Simulation summary

According to PBE, HfNbC2 (space group Fd-3m) has a calculated energy gap of 0.00 eV.
At the HSE06@PBE level, rhombohedral BiIn3O6 (space group R3) shows a calculated energy gap of 2.79 eV.